First-principles data

At the r²SCAN level, CoAgAl2 (space group Cmme) shows a calculated density of 6.680 g/cm3, an average nearest-neighbor distance ⟨dNN⟩ of 2.498 Å, a lattice parameter a of 5.211 Å, a lattice constant b of 8.030 Å, a unit-cell parameter c of 5.246 Å and an average distance between Ag and its 8 nearest neighbours of 2.619 Å.
According to GGA-PBEsol, KLi2AgI4 (potassium lithium silver iodide) (space group Aem2, orthorhombic) has a calculated density of 3.730 g/cm3, an average nearest-neighbor distance ⟨dNN⟩ of 2.825 Å, a lattice parameter a of 9.804 Å, a lattice constant b of 9.897 Å, a unit-cell parameter c of 12.27 Å and an average distance between K and its 4 nearest neighbours of 3.339 Å.
According to r²SCAN, intermetallic LiNi2Cu9 (space group P-3m1, trigonal) has a calculated density of 8.570 g/cm3, an average nearest-neighbor distance ⟨dNN⟩ of 2.487 Å, a lattice parameter a of 5.017 Å, a unit-cell parameter c of 6.188 Å, an average distance between Li and its 12 nearest neighbours of 2.526 Å and an average distance between Ni and its 12 nearest neighbours of 2.509 Å.
At the r²SCAN level, intermetallic AgAu4Sn (space group C2/m, monoclinic) shows a calculated density of 15.24 g/cm3, an average nearest-neighbor distance ⟨dNN⟩ of 2.933 Å, a lattice parameter a of 5.084 Å, a lattice constant b of 8.913 Å, a unit-cell parameter c of 5.075 Å and a conventional unit-cell parameter β of 106.0 deg.
According to GGA-PBEsol, intermetallic MoAl2Cu3 (space group C2, monoclinic) has a calculated density of 7.096 g/cm3, an average nearest-neighbor distance ⟨dNN⟩ of 2.589 Å, a lattice parameter a of 7.904 Å, a lattice constant b of 4.602 Å, a unit-cell parameter c of 5.179 Å and a conventional unit-cell parameter β of 122.2 deg.
According to r²SCAN, Hf2ZrAuN (hafnium zirconium gold nitride) (space group P4/mmm, tetragonal) has a calculated density of 12.80 g/cm3, an average nearest-neighbor distance ⟨dNN⟩ of 2.381 Å, an average distance between Hf and its 2 nearest neighbours of 2.194 Å and an average distance between Zr and its 2 nearest neighbours of 2.221 Å.
At the r²SCAN level, CuAgCr2Sn2Se8 (space group Imm2, orthorhombic) shows a calculated density of 5.904 g/cm3, an average nearest-neighbor distance ⟨dNN⟩ of 2.532 Å, a lattice parameter a of 7.612 Å, a lattice constant b of 7.803 Å, a unit-cell parameter c of 10.84 Å and an average distance between Cu and its 4 nearest neighbours of 2.461 Å.
At the HSE06 level, Cs2SnBrClI2 (space group C2/m) shows a calculated density of 3.911 g/cm3, an average nearest-neighbor distance ⟨dNN⟩ of 3.225 Å, an average distance between Cl and its 2 nearest neighbours of 2.810 Å and an average distance between Br and its 2 nearest neighbours of 2.935 Å.
At the r²SCAN level, Sr3PtAlIn2Sn2 (space group Amm2, orthorhombic) shows a calculated density of 6.525 g/cm3, an average nearest-neighbor distance ⟨dNN⟩ of 2.992 Å, a lattice parameter a of 4.685 Å, a lattice constant b of 13.55 Å, a unit-cell parameter c of 7.633 Å and an average distance between In and its 6 nearest neighbours of 3.042 Å.
At the r²SCAN level, Zr2Ru3NiSiGe2 (space group Pm, monoclinic) shows a calculated density of 8.600 g/cm3, an average nearest-neighbor distance ⟨dNN⟩ of 2.500 Å, a lattice parameter a of 6.418 Å, a lattice constant b of 3.748 Å, a unit-cell parameter c of 6.492 Å and a conventional unit-cell parameter β of 117.5 deg.
At the GGA-PBEsol level, Cs4Na2Li2Te3Se (space group Fmm2, orthorhombic) shows a calculated density of 4.129 g/cm3, an average nearest-neighbor distance ⟨dNN⟩ of 3.189 Å, a lattice parameter a of 10.14 Å, a lattice constant b of 10.15 Å, a unit-cell parameter c of 16.45 Å and an average distance between Te and its 4 nearest neighbours of 3.022 Å.
At the r²SCAN level, CuAgP2Se2 (space group Pmc2_1, orthorhombic) shows a calculated density of 5.147 g/cm3, an average nearest-neighbor distance ⟨dNN⟩ of 2.266 Å, a lattice parameter a of 3.690 Å, a lattice constant b of 5.745 Å, a unit-cell parameter c of 11.91 Å and an average distance between Cu and its 4 nearest neighbours of 2.389 Å.
At the r²SCAN level, intermetallic Hf5Zn2Ga (space group I4/mmm, tetragonal) shows a calculated density of 12.06 g/cm3, an average nearest-neighbor distance ⟨dNN⟩ of 2.918 Å and an average distance between Ga and its 12 nearest neighbours of 3.038 Å.
According to r²SCAN, intermetallic FeCo5Ni6 (space group Immm, orthorhombic) has a calculated density of 9.069 g/cm3, an average nearest-neighbor distance ⟨dNN⟩ of 2.436 Å, a lattice parameter a of 3.433 Å, a lattice constant b of 7.197 Å, a unit-cell parameter c of 10.41 Å and an average distance between Co and its 12 nearest neighbours of 2.474 Å.
According to r2SCAN+D3(BJ), SbPS3 (space group Pmn21) has a calculated density of 3.591 g/cm3, an average nearest-neighbor distance ⟨dNN⟩ of 2.291 Å, a lattice parameter a of 3.571 Å, a lattice constant b of 11.26 Å, a unit-cell parameter c of 11.45 Å and an average distance between Sb and its 3 nearest neighbours of 2.547 Å.
According to r²SCAN, intermetallic Ti3CuAg2Al9 (space group R3, rhombohedral) has a calculated density of 4.213 g/cm3, an average nearest-neighbor distance ⟨dNN⟩ of 2.592 Å, a lattice parameter a of 7.413 Å, a unit-cell parameter c of 16.54 Å, an average distance between Cu and its 11 nearest neighbours of 2.695 Å and an average distance between Ag and its 11 nearest neighbours of 2.773 Å.